DFT results

Calculations on a neutral aluminum-on-gallium antisite defect (Al(Ga)) in AlGaPSb (space group P4̄m2) (32-atom cell, from the pure elements) with SevenNet-l3i5 (machine-learned potential) yield an E_form of -0.3 eV.

With MS1, we obtain for a neutral Mo-on-Pt antisite in MoCr4Pt (space group F-43m) (24-atom cell, from the pure elements) (remark: doubtful: it includes the strain energy of another functional's geometry) an E_form of 0.8 eV.

With HSE06, we obtain for a neutral missing copper atom (v(Cu)) in Ga₉Cu₂Y₃ (space group C2/m) (28-atom cell, from the pure elements) (remark: doubtful: it includes the strain energy of another functional's geometry) an E_form of 0.6 eV.

With PET-OMat-S (machine-learned potential), we obtain for a neutral K-on-In antisite (site 2 of 2) in CsKIn2I4 (space group P2/m) (32-atom cell, from the pure elements) an E_form of -2.1 eV.

Calculations on a neutral Te-on-Se antisite (site 2 of 2) in Cd4Se3Te (space group P-4m2) (32-atom cell, from the pure elements) with PET-OMAD-S (machine-learned potential) yield an E_form of 0.4 eV.

With r²SCAN-L, we obtain for a neutral palladium-on-hafnium antisite defect (Pd(Hf)) in PdPt₉Hf₂ (space group P4/mmm) (24-atom cell, from the pure elements) (remark: doubtful: it includes the strain energy of another functional's geometry) an E_form of 4.2 eV.

With r²SCAN+SOC, we obtain for a neutral niobium-on-palladium antisite defect (Nb(Pd)) in PdNbGe (space group P6̄2m) (27-atom cell, from the pure elements) (remark: doubtful: it includes the strain energy of another functional's geometry) an E_form of -0.2 eV.

Calculations on a neutral Se vacancy (next to 4 Pb and 2 Sn) in PbSnSeTe (space group Pmm2) (32-atom cell, from the pure elements) with vdW-DF3-opt2 (remark: doubtful: it includes the strain energy of another functional's geometry) yield an E_form of 2.2 eV.